Simulation summary

Q: What does rev-vdW-DF2 give for a coherent epitaxial Ni layer on clean TiN(100) (remark: the same calculation in r2SCAN+rVV10 missed its lab check on wetting; the program warned about an electronic state)?
A: The binding energy per atom of the first monolayer against free atoms (positive if bound) is 3.83 eV.

Q: What does r2SCAN+rVV10 give for pseudomorphic Pd on Re(0001) (remark: this method missed its lab check on wetting)?
A: The binding energy per atom of the first monolayer against free atoms (positive if bound) is 5.01 eV and the energy per atom to bury the first monolayer under the substrate's top layer is 1.11 eV.

Task: estimate the DFT-PBEsol result for pseudomorphic V/Zn(0001) (remark: the same calculation in r2SCAN+rVV10 missed its lab check on wetting; the program warned about an electronic state).
Answer: binding energy per atom of the first monolayer against free atoms (positive if bound) 4.83 eV

Task: estimate the r2SCAN+rVV10 result for pseudomorphic Pd/Al(110) (remark: this method missed its lab check on wetting).
Answer: binding energy per atom of the first monolayer against free atoms (positive if bound) 5.72 eV and energy per atom to bury the first monolayer under the substrate's top layer -0.10 eV

Task: estimate the DFT-PBEsol result for pseudomorphic Pt/Ta(110) (remark: the same calculation in r2SCAN+rVV10 missed its lab check on wetting; the program warned about an electronic state).
Answer: binding energy per atom of the first monolayer against free atoms (positive if bound) 7.62 eV

Q: What does rev-vdW-DF2 give for pseudomorphic Nb/Mo(110) (remark: the same calculation in r2SCAN+rVV10 missed its lab check on wetting; the program warned about an electronic state)?
A: The binding energy per atom of the first monolayer against free atoms (positive if bound) is 7.71 eV.

Q: What does rev-vdW-DF2 give for pseudomorphic Ni/Pt(100) (remark: the same calculation in r2SCAN+rVV10 missed its lab check on wetting; the program warned about an electronic state)?
A: The binding energy per atom of the first monolayer against free atoms (positive if bound) is 4.82 eV.

Task: estimate the RPBE result for pseudomorphic Pd/Ag(111) (remark: the same calculation in r2SCAN+rVV10 missed its lab check on wetting).
Answer: binding energy per atom of the first monolayer against free atoms (positive if bound) 2.91 eV and energy per atom to bury the first monolayer under the substrate's top layer -0.29 eV

Q: What does DFT-PBEsol give for pseudomorphic Nb on Pt(100) (remark: the same calculation in r2SCAN+rVV10 missed its lab check on wetting; the program warned about an electronic state)?
A: The binding energy per atom of the first monolayer against free atoms (positive if bound) is 8.11 eV.

Q: What does DFT-PBEsol give for pseudomorphic Pt/WC(0001) with a clean, W-terminated substrate (remark: the same calculation in r2SCAN+rVV10 missed its lab check on wetting; the program warned about an electronic state)?
A: The binding energy per atom of the first monolayer against free atoms (positive if bound) is 7.49 eV.

Q: What does rev-vdW-DF2 give for pseudomorphic Pt/Au(100) (remark: the same calculation in r2SCAN+rVV10 missed its lab check on wetting; the program warned about an electronic state)?
A: The binding energy per atom of the first monolayer against free atoms (positive if bound) is 5.18 eV.

Q: What does rev-vdW-DF2 give for pseudomorphic V/Nb(110) (remark: the same calculation in r2SCAN+rVV10 missed its lab check on wetting; the program warned about an electronic state)?
A: The binding energy per atom of the first monolayer against free atoms (positive if bound) is 5.19 eV.